Calculated properties

| Formula | System | Theory | Work function [eV] |
|---|---|---|---|
| Ti2PSe2 | sheet, two layers, parallel, Se over P | LDA | 5.58 |